First-principles data

compound & symmetry & system & functional & surface energy [J/m²] \\
\hline
(100) orthorhombic GdTi2O5 surface & Pbam & outermost layer 2 O, subsurface Gd & r2SCAN+U & 1.12 \\
(110) thiospinel FeSc2S4 surface & - & outermost layer half a layer of ScS2, subsurface FeScS2 & r²SCAN & 0.84 \\
(011) orthorhombic Y2WO6 surface & P212121 & outermost layer half a layer of O, subsurface half a layer of O and WO & r²SCAN & 1.33 \\
(111) monoclinic Mg5CdS6 surface & C2/m & outermost layer Mg2S2, subsurface MgCdS2 & r²SCAN & 0.72 \\
(10-10) trigonal In2TeO6 surface & P321 & outermost layer 2 O, subsurface O & r²SCAN & 1.56 \\
(01-12) rhombohedral PtGaO2 surface & R-3m & outermost layer O, subsurface PtGa & r²SCAN & 1.17 \\
Ru2O5 & C2/c & (001) surface, ending in O over O and Ru & r²SCAN & 1.38 \\
(20-1) monoclinic La3RuSi3 surface & C2/m & outermost layer La, subsurface La and La & r²SCAN & 0.62 \\
(10-10) hexagonal BaCuSb surface & P63/mmc & outermost layer Cu (out of CuSb), subsurface Sb (out of CuSb) and 2 Ba & r2SCAN+rVV10 & 0.77 \\
(10-10) hexagonal PrCuCd surface & P-62m & outermost layer Pr, subsurface Cu & r²SCAN & 1.26 \\
(001) monoclinic Cu(IO3)2 surface & P21 & outermost layer I, subsurface O and O & r²SCAN & 0.58 \\
(112) tetragonal Y2NiPt3Ge4 surface & P-4m2 & outermost layer PtGe, subsurface Y2NiPtGe2 & r²SCAN & 1.03 \\